When the band of the bend of SiH bonded to Ge (mixed with the bend of H bonded to two Si; one mode per cell) at the reacting site after the step SiH2Cl* → SiH* + HCl(g) (at two bonded surface atoms (Ge-SiH2Cl and Ge-H)) on otherwise H-passivated (110) surface of Si (supercell cross-section 1.3 nm²) is calculated with rev-vdW-DF2 (remark: not checked against measurements; the product may have lower forms), the infrared intensity I⊥ (per cell, field perpendicular to the surface plane) is 2.2 km/mol.

When the band of the Si-O stretch of OH bonded to Si (mixed with the bend of OH bonded to Si; motion of the slab's own bonds; 3 modes per cell) at the reacting site before the step O-H* + SiMe2(NMe2)2 → O-SiMe(NMe2)2* + CH4 on α-cristobalite SiO2(101) with 4.9 single silanols per nm² (1.6 nm² cell) is calculated with rev-vdW-DF2 (remark: not checked against measurements), the infrared intensity I⊥ (per cell, field perpendicular to the surface plane) is 290 km/mol.